reactant complex of the gas-phase abstraction Ru(CH3)Cp(CO)2 + NH2 → Ru(CH2)Cp(CO)2 + NH3, doublet state / ωB97X-D3(BJ) / ΔS with respect to the free reactants at 298 K and 1 bar: -105.0 J/(mol K) / Hirshfeld charge of the first reactant fragment: -0.01 e / total spin population on the atoms of the first reactant: 0.02
an intermediate of the gas-phase ligand exchange WH2Cl4 + BH3 → WH3Cl3 + BH2Cl, singlet, with both the old and the new bonds / ωB97X-D3(BJ) / ΔS with respect to the free reactants at 298 K and 1 bar: -154.3 J/(mol K) / W···B separation in the additional bonding contact between the reactants: 2.60 Å / W-B Mayer bond order (extra bond between the reactants): 0.23 / Hirshfeld charge of the first reactant fragment: 0.16 e
intermediate of the gas-phase ligand exchange NiCp(NO) + Al(CH3)3 → Ni(CH3)(NO) + Al(CH3)2Cp, 2S+1 = 1, both reactant-side and product-side bonds present / ωB97X-D3(BJ) (remark: spin-contaminated) / ΔS with respect to the free reactants at 298 K and 1 bar: -153.4 J/(mol K) / Ni···Al separation in the additional bonding contact between the reactants: 2.42 Å / Ni-Al Mayer bond order (extra bond between the reactants): 0.29 / Hirshfeld charge of the first reactant fragment: 0.09 e / magnitude of the net spin population on the first reactant's atoms: 0.01
reactant complex of the gas-phase reaction MoCp2 + cyclo[NHSiH2NHSiH2] → MoH(cyclo[NSiH2NHSiH2])Cp2, triplet; second reactant: a molecular model of a silazane ring of two Si; surface modeled: silicon nitride / ωB97X-D3(BJ) (remark: a structure keeps a stray imaginary mode) / ΔS with respect to the free reactants at 298 K and 1 bar: -137.4 J/(mol K)
pre-reaction complex of Pt(acac)2 with (CH3)2NNH2 in the gas-phase protolysis giving Pt(CH3N(CH3)NH)(acac) and Hacac, singlet; Hacac: acetylacetone (enol), acac: acetylacetonate / ωB97X-D3(BJ) / ΔS with respect to the free reactants at 298 K and 1 bar: -147.5 J/(mol K) / Hirshfeld charge of the first reactant fragment: 0.05 e
RuCl4···(CH3)3CNH2 reactant complex on the gas-phase protonolysis pathway to Ru((CH3)3CNH)Cl3 + HCl, total electron spin 0 / ωB97X-D3(BJ) (remark: a ground state's spin is unsure; spin-contaminated) / ΔS with respect to the free reactants at 298 K and 1 bar: -170.9 J/(mol K)
ligand-exchange intermediate for Hf(CH3O)2(CH3)2(g) + Al(CH3)3(g) → Hf(CH3O)(CH3)3(g) + Al(CH3O)(CH3)2(g), 2S+1 = 1, both reactant-side and product-side bonds present / ωB97X-D3(BJ) / ΔS with respect to the free reactants at 298 K and 1 bar: -207.6 J/(mol K) / Hirshfeld charge of the first reactant fragment: 0.10 e
the reactant complex of the gas-phase protolysis Hf(CH3O)I3 + CH3OH → Hf(CH3O)2I2 + HI, singlet / ωB97X-D3(BJ) / ΔS with respect to the free reactants at 298 K and 1 bar: -149.4 J/(mol K) / Hirshfeld charge of the first reactant fragment: -0.20 e
entrance-channel complex of the gas-phase BH2Br + AlH3 → BH3 + AlH2Br exchange reaction, total electron spin 0 / ωB97X-D3(BJ) / ΔS with respect to the free reactants at 298 K and 1 bar: -142.1 J/(mol K) / B···Al separation in the additional bonding contact between the reactants: 2.18 Å / B-Al Mayer bond order (extra bond between the reactants): 0.38 / H···Al separation in the additional bonding contact between the reactants: 1.76 Å / H-Al Mayer bond order (extra bond between the reactants): 0.41 / Hirshfeld charge of the first reactant fragment: -0.21 e
the reactant complex of the gas-phase abstraction Nb(CH3O)5 + Cl → Nb(CH3O)4(HCHO) + HCl, doublet / ωB97X-D3(BJ) / ΔS with respect to the free reactants at 298 K and 1 bar: -114.4 J/(mol K) / Nb···Cl separation in the additional bonding contact between the reactants: 2.48 Å / Nb-Cl Mayer bond order (extra bond between the reactants): 0.77 / O···Cl separation in the additional bonding contact between the reactants: 2.61 Å / O-Cl Mayer bond order (extra bond between the reactants): 0.15 / Hirshfeld charge of the first reactant fragment: 0.26 e
product complex of the gas-phase protolysis RhCp(CO)2 + CH3CH2OH → Rh(CH3CH2O)(CO)2 + CpH, total electron spin 0 / ωB97X-D3(BJ) / ΔS with respect to the free reactants at 298 K and 1 bar: -170.4 J/(mol K) / Hirshfeld charge of the first reactant fragment: 0.27 e
ligand-exchange intermediate for SnCl2(g) + Al(C2H5)3(g) → Sn(C2H5)Cl(g) + Al(C2H5)2Cl(g), 2S+1 = 1, both reactant-side and product-side bonds present / ωB97X-D3(BJ) / ΔS with respect to the free reactants at 298 K and 1 bar: -191.5 J/(mol K) / Hirshfeld charge of the first reactant fragment: 0.02 e